We ran scalar-relativistic r2SCAN on an isolated system of one neutral neon atom and one neutral aluminum atom (lowest-energy state found, μ > 0 for Al(δ+) polarity) and found that its dipole moment (1.5 Å apart) is -3.10 D, its dipole moment (1.6 Å apart) is -2.89 D, its dipole moment (1.8 Å apart) is -2.38 D, its dipole moment (2 Å apart) is -1.83 D, its dipole moment (2.2 Å apart) is -1.32 D and its dipole moment (2.4 Å apart) is -0.91 D.
We ran r2SCAN on amorphous indium gallium oxide (1:1 In:Ga) with one O replaced by Cl (charge +1, as a chloride ion, with Cl bonded to Ga at 2.45 Å, In at 2.51 Å, Ga at 2.60 Å, In at 2.85 Å) (remark: a learned potential made the glass) and found that its highest harmonic wavenumber of the defect's atoms, with the host held is 261 cm-1 and its Bader charge of that Cl is -0.65 e.
We ran rev-vdW-DF2 on a parallel bilayer of H-MoTe2 sliding from AbA BcB to AbA CaC stacking (under a vertical pressure of 0.5 GPa, sites lettered from the bottom, anions in capitals) (remark: not checked against measurements; sensitive to the choice of valence shells) and found that its energy of a shear domain wall (Frenkel-Kontorova model) is 1.010 eV/nm, its energy of a tensile domain wall (Frenkel-Kontorova model) is 1.618 eV/nm and its width of a tensile domain wall (Frenkel-Kontorova model) is 4.73 nm.
When the tetragonal polymorph of ZrO2 (P42/nmc) with titanium replacing 6.25% of the host cations (epitaxially strained to the (001) plane of the polar phase at +1% biaxial strain, in its own lowest-energy orientation, single Zr30Ti2O64 SQS) is calculated with r2SCAN+rVV10 (remark: this method missed its lab check; the tetragonal cell is distorted, and is tetragonal only on average), the mean static permittivity (at fixed strain) is 42.2, the static permittivity normal to the film (at fixed strain, with its fourfold axis in the film's plane) is 58.0, the lowest principal static permittivity (at fixed strain) is 18.2, the middle principal static permittivity (at fixed strain) is 47.5 and the highest principal static permittivity (at fixed strain) is 60.8.
When Ti substituting for Sc at the Σ11 (113)[1-10] symmetric tilt grain boundary in L12 Al3Sc (one solute atom per 1.11 nm²) is calculated with r2SCAN (remark: not checked against measurements), the Rice-Wang change in the work of separation per solute atom (negative if embrittling) (solute at its most stable site on either fracture surface) is 0.03 eV, the change in the work of separation per area (solute at its most stable site on either fracture surface) is 0.00 J/m² and the free-surface segregation energy from a substitutional site in bulk Al3Sc (negative if bound) (solute at its most stable site on either fracture surface) is -0.15 eV.
We ran r2SCAN+rVV10 on the band of the O-H stretch of OH bonded to Si (2 modes per cell) on dried amorphous SiO2 slab with a free OH coverage of 1.4 per nm² and strained Si exposed at the surface (1.5 nm² surface cell) (remark: such values missed their lab check in r2SCAN+rVV10; one small patch, and a learned potential made the glass) and found that its harmonic wavenumber of the band's lowest mode is 3846 cm-1 and its harmonic wavenumber of the band's highest mode is 3851 cm-1.
When the 6-cation-layer unsupported (001) slab of anatase TiO2 (space group I41/amd) (2×2 supercell, 6 H2O adsorbed on each surface per 57 Å² cell) is calculated with r2SCAN+rVV10 (remark: not checked against measurements; some molecules are loosely bound and turn easily; sensitive to the arrangement of H; the k-mesh can miss a band edge), the ionisation energy (face with the higher vacuum level) is 6.20 eV, the ionisation energy (face with the lower vacuum level) is 6.13 eV, the electron affinity (face with the higher vacuum level) is 3.74 eV, the electron affinity (face with the lower vacuum level) is 3.67 eV and the computed band gap (counting any surface states) is 2.46 eV.
We ran r2SCAN+rVV10 on a bilayer of WSSe (S-W-Se from the bottom) on MoSSe (Se-Mo-S from the bottom) midway between AbA BcB and AbA CaC stacking (sites labeled bottom to top, uppercase for anions and lowercase for cations, strained to the same lattice parameter) (remark: not checked against measurements) and found that its energy relative to AbA BcB stacking is 14.95 meV per unit cell, its interlayer spacing between the facing atomic planes is 3.184 Å and its electrostatic potential step (vacuum above minus below) is 8.0 mV.
We ran PW6B95-D3(BJ)//ωB97X-D3(BJ) on the ZrHF3···AlH2F product complex formed by gas-phase ligand exchange between ZrF4 and AlH3 (spin singlet) (remark: not checked against measurements) and found that its enthalpy at 298 K relative to the separated reactants is -107.4 kJ/mol.
When cubic strontium palladium oxide SrPd3O4 (Pm-3n, no. 223) (structure optimized with r2SCAN) is calculated with LAK (remark: it has a gap, or nearly one, in some functional, so may be no metal), the product ρλ of resistivity and mean free path (constant mean free path) is 134 ×10⁻¹⁶ Ω m².
We ran RPBE-D3//r2SCAN+rVV10 on PH3 on the hydroxylated (111) surface of cubic bixbyite In2O3, 3.4 bridging OH nm⁻² (undissociated, 0.56 molecules/nm²) (remark: not checked against measurements) and found that its adsorption energy (negative if bound) is -0.49 eV.
We ran r2SCAN+rVV10 on charge-compensated Er-doped tetragonal HfO2 (P42/nmc) with Er on 6.25% of cation sites and vacancies on 1.56% of O sites (no applied stress, one SQS realization with cell contents Hf30Er2O63) (remark: this method missed its lab check) and found that its energy relative to the polar Pca21 phase is 41.4 meV per formula unit.
When an extra Ga atom in organosilicate glass (SiCOH) with one methyl group to three Si (charge state 0, averaged over the lowest-energy site in each cell) is calculated with PBEsol on r2SCAN geometries (remark: not checked against measurements; the glass is a bond-switching model), the solution energy (against bulk Ga) is 2.73 eV and the solution energy (against a free Ga atom) is -0.33 eV.
We ran optB88-vdW//rev-vdW-DF2 on surface-bound SiClF2 on silicon-terminated tetragonal MoSi2(112) (remark: the same calculation in rev-vdW-DF2 missed its lab check; some starts fell apart, so it may be short-lived) and found that its formation energy (against HF(g), SiH4(g), HCl(g) and H2(g)) is -4.41 eV.
We ran r2SCAN on perfect 60° dislocation with an interstitial B at its core, in cubic Si (Fd-3m, no. 227) (Burgers vector 1/2⟨110⟩, line along ⟨110⟩, glide plane (111), core structure: glide set, with a 5/7 ring and its core atoms paired along the line, one defect per 15.4 Å of line) (remark: this method missed its lab check) and found that its binding energy to the dislocation (positive if they attract, charge +1) is 1.80 eV, its binding energy to the dislocation (positive if they attract, charge 0) is 2.20 eV and its binding energy to the dislocation (positive if they attract, charge -1) is 2.80 eV.
When H2O adsorbed on W(110) is calculated with detailed balance with unit sticking on r2SCAN+rVV10//rev-vdW-DF2 (remark: the same calculation in rev-vdW-DF2 missed its lab check on binding energies), the log10 of the desorption rate constant in s⁻¹ (200 °C) is 6.7, the log10 of the desorption rate constant in s⁻¹ (300 °C) is 8.1 and the log10 of the desorption rate constant in s⁻¹ (400 °C) is 9.1.